First-principles data

| Crystal | Space group | Theory | Result |
|---|---|---|---|
| arsenic triselenide | R-3m | the study of doping limits (r²SCAN+rVV10, against HSE06's band edges) | p-type doping limit above the VBM 0.27 eV |
| CdInSbTe | Pmn2_1 | the study of doping limits (r²SCAN+rVV10, against HSE06's band edges) | p-type doping limit above the VBM 0.01 eV; n-type doping limit (E_CBM − E_F) -0.14 eV |